Calculated properties

YGa3B3 (space group R3m) was studied in MACE-MPA-0 (machine-learned potential), where its lowest optical phonon at the zone centre (negative if imaginary) equals -67.81 cm⁻¹.
MgPbO2 (space group P4mm) was studied in vdW-DF-cx (remark: doubtful: it relaxed to a cell whose proportions differ from the given one's by over 8%; without LO-TO splitting), where its top optical phonon equals 554 cm⁻¹.
CdZnO2 (space group P4mm) (on the lattice of CdSnO2) was studied in LDA, where its density of states within about 0.2 eV of the Fermi level equals 0.184 states/eV per atom and its mean Fermi velocity equals 4.404 10⁵ m/s.
CoNiSi4 (space group C2/m) was studied in GFN1-xTB (tight binding), where its volume equals 14 Å³ per atom.
Ni2AuSn (space group Fm-3m) was studied in PBE (remark: without LO-TO splitting), where its top optical phonon equals 184 cm⁻¹.
Within MACE-MPA-0 (machine-learned potential), Mn2CuCoGe2 (space group P-6m2) (-0.8% uniaxial strain along [1-100]) is found to have a volume of 13 Å³ per atom.
Within PBE, Y2NiIn8 (space group P4/mmm) is found to have a net moment of 0.0 μB per atom.
Within PBE, CuAlSSe (space group Cc) is found to have a mean electron mass of 0.15 electron masses.
Within MACE-MPA-0 (machine-learned potential), SnHfSiO6 (space group P2) (+2% biaxial strain in the (001) plane) is found to have a volume of 21 Å³ per atom.
Li16TaNbP8O (space group R3) was studied in PBEsol (remark: doubtful: the k-points may have missed a band edge, or a crossing of bands), where its hole mass (harmonic mean over directions) equals 1.097 m_e.
Within LDA, WMoSi4 (space group C2/m) (+3% shear strain between [001] and [010]) is found to have a density of states within about 0.2 eV of the Fermi level of 0.085 states/eV per atom, an energy relative to the unstrained cell of 7.895 meV/atom and a shear stress of 6.360 GPa.
BaSrHfTiO6 (space group Pmm2) was studied in LDA, where its volume equals 13 Å³ per atom.
InAl3 (space group P-6m2) (on the lattice of CdAl3) was studied in LDA, where its lowest optical phonon at the zone centre (negative if imaginary) equals 46.08 cm⁻¹.
HfTiMo2CN3 (space group P3m1) was studied in revTPSS, where its volume equals 11 Å³ per atom.
YN (space group P6_3/mmc) was studied in PBEsol (remark: without LO-TO splitting), where its top optical phonon equals 437 cm⁻¹.
Within PBEsol, Ga2Al2AsSb3 (space group R3m) (-1.5% biaxial strain in the (0001) plane) is found to have a strain normal to the (0001) plane of 0.822 %.
Within PET-OMat-S (machine-learned potential), cubic SrTiO3 (+4.5% biaxial strain in the (001) plane, other dimensions held) is found to have a lowest optical phonon at the zone centre (negative if imaginary) of -312.2 cm⁻¹.
Within PBE, IrPt4Al7 (space group P2/m) (at 8 GPa) is found to have a longest distance from Pt to its first shell of neighbours of 2.957 Å and a change in volume of -5.293 %.
Al3P2As (space group P3m1) (+1.5% uniaxial strain along [0001]) was studied in PBEsol, where its mean transverse strain equals -0.315 %.
VCuBr2F (space group P2/m) (at 10 GPa) was studied in r2SCAN, where its longest distance from Cu to its first shell of neighbours equals 2.477 Å and its change in volume equals -14.05 %.
Within PBEsol, ZrTiO4 (space group C2/m) is found to have a mean electron mass of 0.75 electron masses.
Within PBE, CoAsP (space group P2_1) (-2.4% biaxial strain in the (001) plane) (remark: doubtful) is found to have a strain normal to the (001) plane of 1.486 %.
La2FeBiO6 (space group R-3) was studied in CHGNet 0.3.0 (machine-learned potential) (remark: not the ground state), where its elastic constant C11 equals 172.1 GPa, its elastic constant C12 equals 94.90 GPa, its elastic constant C13 equals 54.00 GPa, its elastic constant C33 equals 131.9 GPa and its elastic constant C44 equals 2.13 GPa.
A15 V3Si (space group Pm-3n) (+1% biaxial strain in the (001) plane) was studied in MACE-MPA-0 (machine-learned potential), where its energy relative to the unstrained cell equals 2.081 meV/atom and its mean in-plane stress, positive in tension equals 2.554 GPa.